| compound | theory | remark | ΔE_diss(0 K) [eV] |
|---|---|---|---|
| gas-phase dissociation GaMe2(OH2)⁻ (in loosely held pieces) → GaMe2⁻ + H2O | ωB97M-V//ωB97X-D3(BJ) | not checked against measurements | 0.46 |
| gas-phase dissociation ZnHMe⁺ → ZnH + CH3⁺ | ωB97M-V//ωB97X-D3(BJ) | not checked against measurements | 3.39 |
| gas-phase dissociation AlMe2(NH3)⁻ → AlMe2⁻ + NH3 | ωB97M-V//ωB97X-D3(BJ) | not checked against measurements | 0.20 |
| breakup of the free negative ion ZnH⁻ into atomic zinc and H⁻ | ωB97M-V//ωB97X-D3(BJ) | not checked against measurements | 0.96 |